{"formula": "tetragonal V-Ir compound V8Ir", "sg": "#139", "xc": "rev-vdW-DF2", "remark": "doubtful: it includes the strain energy of another functional's geometry", "formation energy [eV/atom]": -0.2}
{"formula": "orthorhombic Ta-V-Al compound TaVAl", "sg": "#74", "xc": "WC", "remark": "doubtful: it includes the strain energy of another functional's geometry", "formation energy [eV/atom]": -0.2}
{"formula": "monoclinic Mg2Ge3O8", "sg": "#12", "xc": "r²SCAN+D3(BJ)-ATM", "remark": "doubtful: it includes the strain energy of another functional's geometry", "formation energy [eV/atom]": -2.2}
{"formula": "orthorhombic indium zinc rhodium oxide InZnRhO4", "sg": "#74", "xc": "HSEsol", "transverse speed of sound in a polycrystal [km/s]": 3.020, "elastic Debye temperature [K]": 447.8}
{"formula": "orthorhombic Al2NP", "sg": "#31", "case": "-1.5% equibiaxial strain in (001)", "xc": "GGA-PBEsol", "energy relative to the unstrained cell [meV/atom]": 6.122, "mean in-plane stress, positive in tension [GPa]": -4.552}
{"formula": "CuGeF6", "sg": "P-1", "case": "-0.5% biaxial strain in the (001) plane", "xc": "GW (G0W0 from HSE06)", "calculated band gap [eV]": 8.6}
{"formula": "tetragonal Ni-Au compound Ni5Au", "sg": "#123", "xc": "GGA-PBEsol", "lowest optical phonon at the zone centre (negative if imaginary) [cm⁻¹]": 78.78}
{"formula": "monoclinic SiSSe", "sg": "#12", "case": "P = 4 GPa", "xc": "TASK", "calculated smallest direct gap [eV]": 3.638}
{"formula": "BSeF", "sg": "P3m1", "xc": "PET-MAD-S 1.6+D3(BJ) (machine-learned potential)", "shear modulus (Hill average) [GPa]": 24.48, "Young's modulus (Hill average) [GPa]": 58.82, "elastic constant C11 [GPa]": 162.6, "elastic constant C12 [GPa]": 31.52, "elastic constant C13 [GPa]": 2.80, "elastic constant C33 [GPa]": 22.10}
{"formula": "Co2ZnGe2", "sg": "P-3m1", "case": "on the lattice of Co2SiGe2", "xc": "GGA-PBEsol", "calculated band gap [eV]": 0.0}
{"formula": "tetragonal barium silver silicide BaAg2Si2", "sg": "#139", "case": "-2% equibiaxial strain in (110)", "xc": "optB88-vdW", "density of states within about 0.2 eV of the Fermi level [states/eV per atom]": 0.382, "energy relative to the unstrained cell [meV/atom]": 6.764, "mean in-plane stress, positive in tension [GPa]": -2.446}
{"formula": "tetragonal yttrium titanium niobium germanide Y2TiNbGe2", "sg": "#115", "xc": "DFT-LDA", "formation energy [eV/atom]": -0.7}
{"formula": "orthorhombic magnesium gallium oxide MgGa2O4", "sg": "#63", "xc": "HSE06 hybrid DFT", "calculated band gap [eV]": 4.7}
{"formula": "rhombohedral BiFeO3", "sg": "R3c", "case": "-1% biaxial strain in the (10-10) plane", "xc": "PET-OMat-S (machine-learned potential)", "lowest optical phonon at the zone centre (negative if imaginary) [cm⁻¹]": 85.86}
{"formula": "monoclinic barium lead sulfide BaPbS2", "sg": "#6", "xc": "GGA-PBEsol", "volume [Å³/atom]": 29}
{"formula": "tetragonal ZrNI", "sg": "#129", "xc": "MACE-MPA-0+D3(BJ) (machine-learned potential)", "volume [Å³/atom]": 22}